With r²SCAN+rVV10//rev-vdW-DF2, we obtain for BH2* on hfac-precovered Ru(0001) (1.3 hfac/nm²) (1.59 nm² cell, hfac: hexafluoroacetylacetonate) (remark: the same calculation in rev-vdW-DF2 missed its lab check on clean surfaces) a formation energy referenced to gas-phase BH3 and H2 of -2.61 eV.
With HSE06+D3(BJ)//r²SCAN+rVV10, we obtain for W4 cluster adsorbed on the clean (001) surface of monoclinic WO3 (most stable configuration found, no reaction with the surface) (remark: the same calculation in r2SCAN+rVV10 missed its lab check; may include a change of the surface itself; an atom lies within the surface; rests on an intact structure that is metastable against reacting with the surface; the program warned about an electronic state) an island binding energy per atom with respect to well-separated adatoms (> 0 if bound) of -0.28 eV and an energy released per atom on forming the adsorbed cluster from free gas-phase atoms (positive if exothermic) of 5.51 eV.
Calculations on a substitutional chromium impurity at the titanium site in antiferrodistortive SrTiO3 (charge -1, spin 3/2, about C1 symmetry, nucleus: Ti with 6 O at 1.86 to 2.05 Å, 3.84 Å from the atom with the most spin, mean of 3 alike) with PBEsol on HSE06 geometries (remark: some of the distortion may be the host's own; its structure isn't quite that of the measured centre) yield a spin density integrated over the atom's Voronoi cell of 0.033 electrons.
Calculations on iodine trapped by the silicon vacancy in TiSi2 (space group Cmcm, no. 63) (symmetry-distinct Si site of lowest energy, 4 I–Ti and 8 I–Si contacts) with r2SCAN (remark: rough, from a coarse k-mesh) yield a relaxation volume ΔV_rel of 15.8 Å^3.